Computed values

zinc-blende GaAs [F-43m], interstitial C, with the pure elements as reservoirs by r2SCAN with HSE06 band edges (remark: a lower state may be missing; not checked against measurements) -> formation energy with Fermi level in mid gap 4.88 eV, most stable charge with Fermi level in mid gap 0.00 e
gas-phase dissociative ionization e⁻ + AsMe2(NCO) → AsMe2 + NCO⁺ + 2 e⁻ by r2SCAN-D4//ωB97X-D3(BJ) (remark: not checked against measurements) -> thermochemical threshold energy at 0 K 15.10 eV
melt-quenched amorphous InGaZnO4 (quench rate 3 K/ps), O atom (bonded to 2 In, 1 Ga and 1 Zn at 1.95 to 2.37 Å), defect-free, melt-quenched sample 1 by LAK on r2SCAN geometries (remark: such values missed their lab check; a learned potential made the glass) -> quadrupole coupling C_Q of ¹⁷O 1.42 MHz
Zr5CuBi3 [P63/mcm], r2SCAN-optimized geometry by HSE06 + Boltzmann transport with a constant mean free path (remark: the same calculation in r2SCAN missed its lab check; so anisotropic that a polycrystal's value can lie far from the mean) -> ordinary weak-field Hall coefficient at 295 K (negative if electron-like) (field along a) 3.64 ×10⁻¹⁰ m³/C, ordinary weak-field Hall coefficient at 295 K (negative if electron-like) (field along c) -9.10 ×10⁻¹⁰ m³/C, ordinary weak-field Hall coefficient at 295 K (negative if electron-like) (averaged over directions) -0.603 ×10⁻¹⁰ m³/C
the gas-phase ligand exchange RhH(CO)4 + SiH2Cl2 → RhCl(CO)4 + SiH3Cl by transition-state theory with Eckart tunneling on r2SCAN-D4//ωB97X-D3(BJ) (remark: not checked against measurements; part of the path wasn't followed, so the barrier may be higher) -> log10 of the rate constant in cm³ molecule⁻¹ s⁻¹ (100 °C, high-pressure limit) -36.9, log10 of the rate constant in cm³ molecule⁻¹ s⁻¹ (200 °C, high-pressure limit) -32.2, log10 of the rate constant in cm³ molecule⁻¹ s⁻¹ (300 °C, high-pressure limit) -29.0, log10 of the rate constant in cm³ molecule⁻¹ s⁻¹ (400 °C, high-pressure limit) -26.8
a-SiO2 with an OH site density of 4.1 sites/nm², reaction O-H* + Hf(NMe2)4 → O-Hf(NMe2)3* + HNMe2 (Hf(NMe2)4 = tetrakis(dimethylamido)hafnium) at a full inhibitor layer of butylphosphonic acid (bound by BuPO3H2 + OH* → PC4H10O3* + H2O; 3.4 per nm²), less one molecule per cell,, 1.45 nm² surface unit cell by optB88-vdW//r2SCAN+rVV10 (remark: not checked against measurements; a higher saddle may lie on the way; an unconfirmed saddle; one patch of a glass that a learned potential made; the slab has a lower form) -> transition-state energy (relative to the separated reactants) -1.39 eV, activation barrier (from the adsorbed state) 0.37 eV
amorphous InGaZnO_x (In/Ga/Zn molar ratio 5/1/3), O atom (bonded to 2 In and 2 Zn; 3.78 Å from the defect) at an O vacancy (charge 0; the missing O was bonded to 1 Ga and 2 Zn; nearest metals Ga at 1.6 Å, Zn at 1.7 Å, Zn at 1.7 Å, Zn at 3.0 Å and Zn at 3.2 Å) by LAK on r2SCAN geometries (remark: such values missed their lab check; a learned potential made the glass) -> quadrupole coupling C_Q of ¹⁷O 0.67 MHz
bare Cu(111), ordered monolayer of the thiol C2H6S (R-SH → RS* + ½ H2, R = ethyl), 4.55 molecules per nm², 1 per cell by rev-vdW-DF2 (remark: this kind of calculation missed its lab check; without the metal adatoms that real thiolates bind; such changes were mostly too negative) -> change in work function on coating -1.28 eV
InAs (F-43m) with S on 6.25% of the As sites (1.1×10²¹ cm⁻³), periodic array of neutral dopants, at the undoped r2SCAN+rVV10 lattice, no spin-orbit coupling by LAK on r2SCAN geometries (remark: the same calculation in HSE06 missed its lab check) -> calculated change in the band gap (undoped host with as many electrons in jellium) -0.014 eV
the gas-phase dissociative ionization e⁻ + N(OH) → N + OH⁺ + 2 e⁻ by B2GP-PLYP-D3(BJ)//ωB97X-D3(BJ) (remark: not checked against measurements) -> thermochemical threshold energy at 0 K 15.91 eV
loss of one H atom from adsorbed CH3CH2CH2CH3 to the Ru(0001) surface, leaving CH3CH2CH2CH2* and H* by rev-vdW-DF2 (remark: not checked against measurements) -> reaction energy (each species adsorbed separately) -0.25 eV
ScAl7N8 [Cm], Mo on Al's site, an ordered alloy, on the 2a site with 4 N neighbours at a mean 1.91 Å by DD-RSH-CAM -> distance from the Mo atom to its nearest neighbour, N (charge 0) 2.04 Å, displacement of the Mo atom from the lattice site (charge 0) 0.27 Å, distance from the Mo atom to its nearest neighbour, N (charge -1) 2.14 Å, displacement of the Mo atom from the lattice site (charge -1) 0.20 Å, distance from the Mo atom to its nearest neighbour, N (charge -2) 2.07 Å, displacement of the Mo atom from the lattice site (charge -2) 0.29 Å
bare RuAl (110) substrate, C atom (in C4H4S; bonded to H and 2 C, and to Al and Ru of the surface) of reacted thiophene (rearranged), surface coverage 1.00 nm⁻² by r2SCAN+rVV10 (remark: other products may be lower) -> bond length C-H 1.10 Å, shortest bond length C-C 1.44 Å, longest bond length C-C 1.59 Å, bond length C-Al (to the surface) 2.14 Å, bond length C-Ru (to the surface) 2.42 Å, height above the adsorbate-free surface's top heavy atom 1.8 Å
amorphous In-Ga oxide (In:Ga = 1:5), O atom (bonded to 1 In and 2 Ga; 2.89 Å from the defect) at an O vacancy holding one H (charge -1; as H on metal; the missing O was bonded to 3 Ga; nearest metals Ga at 1.8 Å, Ga at 1.9 Å, Ga at 2.2 Å, Ga at 3.3 Å and Ga at 3.9 Å) by r²SCAN (remark: not checked against measurements; a learned potential made the glass; metals trap two of the electrons, and in HSE06 such forms are almost never as stable as charge +1; without the cell's charged background, about 0.2 eV higher per unit of positive charge; with the core hole its sign may differ) -> initial-state O 1s binding-energy shift (relative to its element's mean in the defect-free film) 0.10 eV, initial-state O 1s binding-energy shift (relative to the same atom without the defect) 0.18 eV
adsorbed PH3 on a fluorinated α-Al2O3 (0001) surface carrying 15.3 bridging F atoms per nm², molecularly adsorbed at 0.73 per nm² by ωB97M-V//r2SCAN+rVV10 (remark: not checked against measurements) -> adsorption energy (negative if bound) -0.16 eV
protolytic equilibrium [Si(H3SiO4)(OH)3] ⇌ [Si(H2SiO4)(OH)3]⁻ + H⁺ in aqueous medium, ligand, in any protonation state: silicate by PBE0-D3(BJ)/SMD//B3LYP-D4 with 12 explicit outer waters (remark: the same calculation in ωB97M-V/SMD missed its lab check; the method's mean absolute error on like measurements is 2.2 log units; a structure keeps a stray imaginary mode) -> pKa at 25 °C 6.1
an isolated pair of neutral Cu and I atoms, lowest electronic state found, relative to the separate atoms by scalar-relativistic ωB97M-V (remark: not checked against measurements) -> interaction energy (1.3 Å apart) 38.12 eV, interaction energy (1.4 Å apart) 23.48 eV, interaction energy (1.5 Å apart) 13.95 eV, interaction energy (1.6 Å apart) 7.683 eV, interaction energy (1.8 Å apart) 0.853 eV, interaction energy (2 Å apart) -1.967 eV
gaseous GeBr2I⁻, singlet, anion of: dibromoiodogermyl radical by ωB97X-D3(BJ) -> Hirshfeld charge on the Ge atom 0.04 e, Hirshfeld charge on each Br atom -0.34 e, Hirshfeld charge on the I atom -0.35 e
an extra Sn atom in organosilicate glass (SiCOH) with CH2 as a quarter of its bridges, mean over cells' lowest sites by r²SCAN (remark: not checked against measurements; the glass is a bond-switching model) -> transition level above valence band (+2/+1) 1.29 eV, transition level above valence band (+1/0) 2.04 eV
an extra Sb atom in organosilicate glass (SiCOH) with CH2 as a quarter of its bridges, charge 0, mean over cells' lowest sites by r²SCAN (remark: this method missed its lab check; the glass is a bond-switching model) -> distance from Sb to its nearest atom 1.72 Å
amorphous InGaZnO_x (In/Ga/Zn molar ratio 1/1/2), O atom (bonded to 1 In, 1 Ga and 1 Zn; 3.79 Å from the defect) at interstitial H (charge +1; as a hydroxyl; nearest metals Ga at 2.4 Å, Zn at 2.5 Å, Ga at 3.2 Å, In at 3.3 Å and In at 3.6 Å) by r²SCAN (remark: not checked against measurements; a learned potential made the glass; without the cell's charged background, about 0.2 eV higher per unit of positive charge; with the core hole its sign may differ) -> initial-state O 1s binding-energy shift (relative to its element's mean in the defect-free film) -0.40 eV, initial-state O 1s binding-energy shift (relative to the same atom without the defect) 0.01 eV
H interstitial in amorphous In-Zn-O (In:Zn = 1:5), in charge state -1, bonded as H–O(Zn)2 with O–Zn distances 1.93, 1.93 Å, next O 1.55 Å from H by r²SCAN (remark: a learned potential made the glass; this method's wavenumbers just missed their lab check) -> harmonic O-H stretch wavenumber 2564 cm-1, O-H bond length 1.022 Å, Bader charge of H 0.63 e
H-terminated Si(100)-(2×1), one H per surface dimer atom, reaction Si-H* + MoCp2H2 → Si-MoH2(C5H5)* + CpH (MoCp2H2 = bis(cyclopentadienyl)dihydridomolybdenum), 1.18 nm² supercell, gas pressure 10 Pa by transition-state theory on r2SCAN+rVV10 (remark: this method missed its lab check on sticking probabilities; a higher saddle may lie on the way; a lower path may exist; with estimated vibrations) -> Arrhenius activation energy of the reaction from the adsorbed state (250 °C) 1.47 eV, log10 of the prefactor of the reaction from the adsorbed state in s⁻¹ (250 °C) 12.8, log10 of the rate constant of the reaction from the adsorbed state in s⁻¹ (250 °C) -1.4, log10 of the reverse rate constant in s⁻¹ (250 °C) 9.5, log10 of the reaction probability per collision (250 °C) -14.7
elementary step CH3C(CH3)N* + O* → CH3C(CH2)N* + OH* on Mo(111) by harmonic transition-state theory on rev-vdW-DF2 (remark: this method missed its lab check on barriers) -> log10 of the forward rate constant in s⁻¹ (200 °C, per site at unit coverages) 5.5, log10 of the forward rate constant in s⁻¹ (300 °C, per site at unit coverages) 6.8, log10 of the forward rate constant in s⁻¹ (400 °C, per site at unit coverages) 7.7, log10 of the backward rate constant in s⁻¹ (300 °C, per site at unit coverages) 7.5